| Formula | Space group | Case | Method | Remark | Result |
|---|---|---|---|---|---|
| NO on the (101) face of Al/Cu-terminated θ-CuAl2 | - | - | detailed balance with unit sticking on rev-vdW-DF2 | this method missed its lab check on binding energies | log10(k_des/s⁻¹) at 200 °C -15.6; log10(k_des/s⁻¹) at 300 °C -9.9; log10(k_des/s⁻¹) at 400 °C -5.9 |
| baddeleyite (ZrO2) | - | Zn at the Zr position (ZnZr), total magnetic moment 0 μB for q = 0 and 1 μB for q = -1 | HSE06 | one charge is never the lowest (negative U) | ΔQ (0/-1) 4.03 amu^½ Å; max. atomic displacement, 0/-1 0.71 Å |
| 4H-SiC | P63mc | As on Si's site next to Cl on C's site, 4H polytype, charge +1, spin 1/2, on the hexagonal site of C and the hexagonal site of Si, about Cs symmetry, nucleus: Si with 4 C at 1.88 to 1.90 Å, 2.65 Å from the atom with the most spin, mean of 2 alike | HSE06 | - | integrated spin magnetization in the atom's Voronoi volume 0.052 electrons; s contribution to the site's PAW-sphere spin magnetisation 0.003 electrons; p-orbital spin population in the atom's PAW sphere 0.002 electrons; atomic d spin population ρ_d (PAW sphere) 0.013 electrons |
| tetragonal BaTiO3 | P4mm | interstitial W | DD-RSH-CAM | the perfect host is probably unstable at 0 K; a lower state may be missing; spin-orbit coupling matters here, and is left out; less sure for a partly filled d or f shell; the guest may have taken a host atom's site; this method missed its lab check | (+3/+2) defect level above the top of the valence band 3.63 eV; (+3/+2) defect level below the bottom of the conduction band 0.68 eV |
| aqueous cleavage of the Si-H bond of SiH-H on an edge of a ten-atom cage cut from silicon and capped with H, as on a (100) face (a cluster model of silicon) by OH⁻ with N(CH3)4⁺ | - | 3 extra explicit H2O, [preassociated etchant] = 1 M, associative mechanism | PBE0-D3(BJ)/SMD//B3LYP-D4 | this method missed its lab check; B3LYP-D4 and ωB97M-V disagree, so the saddle may be misplaced | overall free-energy barrier ΔG‡ (25 °C, largest climb from the reactants or any earlier minimum) 53.7 kJ mol⁻¹; log10 of the reaction rate per bond in 1/s from the Eyring equation at 25 °C with the preassociated etchant complex at 1 M 3.4 |
| fluorinated monoclinic HfO2(001) with 7.6 × 10¹⁴ bridging F atoms/cm² | - | Si atom (bonded to N and 3 C; one of 2 alike) of intact adsorbed SiMe3(NHSiMe3), coverage 0.95 × 10¹⁴ cm⁻² | PBEsol ΔSCF on r2SCAN+rVV10 geometries | its lab check passed, but had no case like this; one of several forms of this termination; the surface is metastable, as it has a lower form | Si 2p3/2 core ionization energy (relative to the vacuum level of the surface with no adsorbate, calibrated using one experimental peak) 105.94 eV |
| RuSi | Pm-3m | Nb at the Ru position (NbRu), rich limits from the elemental reference phases or the onset of spontaneous vacancy formation, neglecting secondary compound phases | r2SCAN | not checked against measurements; may not be converged with the cell's size | solution energy of Nb under Ru-rich conditions, relative to bulk Nb 0.50 eV; solution energy of Nb under Si-rich conditions, relative to bulk Nb 0.23 eV |
| polar orthorhombic (Pca21) Hf0.5Zr0.5O2 with Lu on 6.25% of the cation sites and compensating vacancies on 1.56% of the O sites | - | (111) layer under equibiaxial strain of 0%, one Hf15Zr15Lu2O63 special quasi-random cell, domain-wall-free polarization reversal through the tetragonal phase | PBEsol | not checked against measurements | energy of the switched state relative to the initial state, with the dopant sites unchanged 10.0 meV per formula unit; spontaneous polarization P_s (half the switched charge along c) 50.1 μC/cm2 |
| Al(CH3)3Br adsorbed on Al-terminated Al3Ta(110) precovered with 8.6 C per nm² | - | 1.4 nm² surface supercell | r2SCAN+rVV10//rev-vdW-DF2 | the same calculation in rev-vdW-DF2 missed its lab check on clean surfaces; the surface itself rearranges; the layer rearranges into a lower form than its reference; may include a further rebuilding of the surface | reaction energy to form it from solid aluminum and gaseous HBr, CH4 and H2 -1.50 eV; coverage-induced change in adsorption energy from the clean surface (positive if weaker) -1.13 eV |
| non-crystalline In–Ga–Zn oxide with [In]:[Ga]:[Zn] = 4:2:3 | - | H atom (neighbours Ga at 1.69 Å (which has 4 O), In at 1.91 Å (3 O); nearest O at 2.60 and 2.64 Å) at an O vacancy holding one H (charge 0; as H on metal; the missing O was bonded to 2 In and 1 Zn; nearest metals Zn at 1.9 Å, In at 1.9 Å, In at 2.9 Å, In at 2.9 Å and Ga at 3.2 Å) | r2SCAN | a learned potential made the glass; this form is never the stable one in HSE06 | atomic s spin population ρ_s in the PAW sphere 0.039 electrons |
| Ru(0001) with hcp-site O at one-quarter-monolayer coverage in a (2×2) arrangement | - | band of the rock of CH3 bonded to Si (mixed with the antisymmetric Si-C stretch of CH3 bonded to Si; the 2nd highest in wavenumber of 3 such; 2 modes per cell) at the reacting site after the step SiMe3(NMe2) → SiMe3* + NMe2*, 1.0 nm² supercell | r2SCAN+rVV10 | such values missed their lab check in r2SCAN+rVV10; the product may have lower forms | minimum harmonic wavenumber among the band's modes 751 cm⁻¹; maximum harmonic wavenumber among the band's modes 758 cm⁻¹ |
| wet-etch step in which aqueous HF2⁻ and NH4⁺ together break the In-O bond of the In2O3 model In(OH)2(H2O)-OIn(OH)2(H2O) | - | via initial addition of the incoming ligand to the metal, 1 M etchant as a preformed complex, 3 added explicit waters | PBE0-D3(BJ)/SMD//B3LYP-D4 | this method missed its lab check; includes the metal's uptake of water; the metal may hold too few waters; forms with a further bridge, which can be much lower, were left out | G(reactant complex) − G(separated reactants) at 25 °C -65.4 kJ mol⁻¹; free energy of intermediate 1 (bond not yet cleaved, new ligand other than water bound to the metal) at 25 °C with respect to the separated reactants -67.6 kJ mol⁻¹; ΔG of TS2 vs. separated reactants (In–F formation, 25 °C) -41.4 kJ mol⁻¹; free energy of intermediate 2, with the bond unbroken and a new non-aqua ligand on the metal centre, relative to the isolated reactants at 25 °C -70.7 kJ mol⁻¹; TS3 free energy vs. free reactants (In-O bond rupture, 25 °C) -45.1 kJ mol⁻¹ |
| amorphous InGaZnO4 (cooled at 3 K/ps) | - | Ga atom (bonded to 4 O; 3.65 Å from the defect) at an O vacancy (charge +2; the missing O was bonded to 2 In and 1 Ga; nearest metals Ga at 2.3 Å, In at 2.5 Å, Zn at 2.6 Å, In at 2.9 Å and Zn at 3.2 Å) | r2SCAN | such values missed their lab check; a learned potential made the glass; includes a lasting rearrangement of the glass | C_Q (e²qQ/h) of ⁷¹Ga 13.0 MHz; asymmetry parameter of the nuclear quadrupole interaction 0.79 |
| non-crystalline In–Ga–Zn oxide with [In]:[Ga]:[Zn] = 10:1:1 | - | O atom (bonded to 4 In; 3.31 Å from the defect) at an O vacancy (charge 0; the missing O was bonded to 3 In and 1 Ga; nearest metals Ga at 1.7 Å, In at 1.9 Å, In at 2.4 Å, In at 2.9 Å and In at 3.5 Å) | HSE06 on r2SCAN geometries | such values missed their lab check; a learned potential made the glass | nuclear quadrupole coupling constant C_Q of ¹⁷O 3.71 MHz |
| amorphous In-Ga-Zn oxide (In:Ga:Zn = 2:3:1) | - | Zn atom (bonded to 3 O; 3.44 Å from the defect) at an O vacancy with one H 2.5 Å away (charge -1; as H on metal; the missing O was bonded to 2 Ga and 1 Zn; the metals nearest to the vacant site are Ga at 1.4 Å, Zn at 1.6 Å, Ga at 2.9 Å, Ga at 3.4 Å and Zn at 3.4 Å) | LAK on r2SCAN geometries | such values missed their lab check; a learned potential made the glass; metals trap two of the electrons, and in HSE06 such forms are almost never as stable as charge +1 | ⁶⁷Zn quadrupolar coupling constant C_Q 59.0 MHz |
| Ti5Si3 | P6_3/mcm | Zr at the Si position (ZrSi) | PBEsol on r2SCAN geometries | not checked against measurements | defect formation energy of dissolved Zr, chemical potentials fixed by bulk Zr and bulk Si 4.10 eV |
| tetragonal (P42/nmc) HfO2 with Sr on 3.12% of the cation sites and Mo on 3.12% of the cation sites | - | stress-free, one quasi-random Hf30SrMoO64 cell | r2SCAN+rVV10 | the tetragonal cell is distorted, and is tetragonal only on average | crystal volume per cation-sublattice site 33.48 Å³ |
| Ir | Fm-3m | (111) cleavage with Nb replacing Ir atoms at the fracture plane, 3.91 Nb atoms/nm² (1 per 4 primitive surface cells), charge-neutral supercell, cleaved between atomic layers 2.22 Å apart, Nb on the relaxed cleavage surface | r2SCAN | - | QTAIM atomic charge q(Nb) 1.51 e; nearest Nb–Ir separation 2.719 Å; height h_Nb above the highest host surface atom 0.09 Å |
| reaction SiCl2OCH3* → SiClOCH3* + Cl* on Si-terminated ZrSi2(021) (axes c < a < b) | - | - | optB88-vdW//rev-vdW-DF2 | not checked against measurements | surface reaction energy ΔE, each adsorbate in its own cell -0.20 eV |
| amorphous In-Zn oxide (In:Zn = 1:2) | - | Zn atom (bonded to 3 O; to 4 O without the defect; 1.63 Å from the defect) at an O vacancy with one H 2.9 Å away (charge -1; as H on metal; the missing O was bonded to 1 In and 3 Zn; the metals nearest to the vacant site are Zn at 1.5 Å, Zn at 1.6 Å, Zn at 1.9 Å, In at 2.7 Å and In at 2.9 Å) | r2SCAN | such values missed their lab check; a learned potential made the glass; metals trap two of the electrons, and in HSE06 such forms are almost never as stable as charge +1 | ⁶⁷Zn quadrupolar coupling constant C_Q 10.0 MHz; asymmetry parameter of the nuclear quadrupole interaction 0.69 |
| Be on Ni's site in amorphous Ni55W45 | - | mean over sites | RPBE on r2SCAN geometries | not checked against measurements; a learned potential made the glass | substitution energy with bulk Be and bulk Ni as reference states -0.24 eV |
| surface reaction CH3OH(ads) → CH2OH(ads) + H(ads) on Mo(110) precovered with 2.3 ethylcyclopentadienyl groups per nm² | - | 1.75 nm² surface supercell | r2SCAN+rVV10//rev-vdW-DF2 | the same calculation in rev-vdW-DF2 missed its lab check on clean surfaces' barriers; any barrier to entering the layer is left out | transition-state energy relative to the gas-phase reactant 0.24 eV |
| Ru2Al3 | I4/mmm | Si migration by the vacancy mechanism, starting from Si on Ru's site and a vacancy of Ru, whose lowest pair has Si moved to Al's site | optB86b-vdW on r2SCAN geometries | not checked against measurements; may not be converged with the cell's size; the host rearranges differently round the pair and the lone vacancy | solute–vacancy binding enthalpy at 0 K (positive when the pair is bound) 1.11 eV |
| centrosymmetric orthorhombic (Pbcn) HfO2 with Mg dopants on 3.12% and Nb dopants on 6.25% of the metal sites | - | fully relaxed Hf29Nb2MgO64 supercell, one special quasi-random structure | LDA | not checked against measurements | E − E_Pca2_1 111.9 meV per formula unit |
| GaN | F-43m | in tension along [111], other stresses relaxed | RPBE | - | true axial stress σ_t under 1% tensile strain 3.21 GPa; true axial stress σ_t under 2.5% tensile strain 7.84 GPa; true axial stress σ_t under 5% tensile strain 14.9 GPa; true axial stress σ_t under 7.5% tensile strain 20.8 GPa; true axial stress σ_t under 10% tensile strain 24.9 GPa; true axial stress σ_t under 12.5% tensile strain 26.2 GPa |
| zinc-blende GaAs | F-43m | C–Te complex (CAs–TeAs), lowest-energy configuration for each charge state | HSE06 | - | lowest eigenvalue of the elastic dipole tensor in charge state 0 (positive for lattice expansion) -7.5 eV; middle principal value of the elastic dipole tensor P_ij at q = 0 (positive = expands the crystal) -7.5 eV; largest principal value of the elastic dipole tensor in charge state 0 (positive for lattice expansion) -6.1 eV |
| the first transition state in the aqueous cleavage of the Si-O bond of Si(CH3)2(OH)-OSi(OH)3 (a cluster model of a low-k organosilicate) by water (helped by NH3) | - | 3 further explicit waters, etchant at 1 mol/L, associative path; at this point: Si-O forms and H transfer | ωB97M-V/SMD//B3LYP-D4 | - | Wiberg bond order between the central Si and the leaving O 0.69; IAO-derived charge of the silicon center 1.67 e; IAO atomic charge on the departing O atom -1.01 e; Wiberg bond index of the forming Si–O bond 0.30 |
| a single Ru adatom on Si(100)-(2×1), with one OH and one H on each dimer, and every OH on the same side of the row | - | including any reaction with the surface | PBEsol | the same calculation in r2SCAN+rVV10 missed its lab check; may include a change of the surface itself; an atom lies within the surface; it reacts with the surface, and a lower structure may well be missing | adatom adsorption energy vs. free atom, sign chosen so that positive means bound 6.84 eV |
| the aqueous oxidation of the Si-Ge bond of SiH(GeH3)2-GeH3 (a cluster model of SiGe) by H2O2 with HF | - | 3 further explicit waters, etchant at 1 mol/L, its parts already together, an alternative to the lowest path found, one-step oxidation | PBE0-D3(BJ)/SMD//B3LYP-D4 | this method missed its lab check; ωB97M-V's barriers for Ge and SiGe are far above those from measured etch rates | overall free-energy barrier ΔG‡ (25 °C, largest climb from the reactants or any earlier minimum) 121.0 kJ mol⁻¹ |
| one monolayer of SnSiSe2 in the SnS structure type, oriented with Si,Se above and Sn,Se below | - | with the ferroelectric distortion removed, ferroelectric-phase lattice kept | r2SCAN | not checked against measurements; the gap closes away from the polar form, so it's sensitive to the k-mesh | total-energy difference E − E(polar) 871.91 meV per 4-atom cell |
| reaction Cu(hfac)(cod)(g) + 2/3 [AlH(CH3)2]3(g) → CuAl(s) + Al(hfac)(CH3)2(g) + cod(g) + 2 CH4(g) | - | cod: 1,5-cyclooctadiene, hfac: hexafluoroacetylacetonate | rev-vdW-DF2 | this method missed its lab check, putting depositions too far uphill | ZPE-uncorrected reaction energy (electronic energies only) -2.89 eV; reaction free energy at 200 °C with each gas at 1 bar -4.17 eV; reaction free energy at 300 °C with each gas at 1 bar -4.45 eV; reaction free energy at 400 °C with each gas at 1 bar -4.72 eV |
| Si DB with Si_2O backbonding near the HfO2/Si(001) interface | - | 0.4 Å into the Si from interface 1, the upper (001) face of Si against HfO2, total charge 0, reaction: Si-H + H2O → Si-OH + H2 | RPBE | one path at one site in one model; the reactants have a lower arrangement; the start differs between HSE06 and r2SCAN; not checked against measurements | initial-state energy relative to the isolated neutral passivated site and gas-phase H2O 1.01 eV |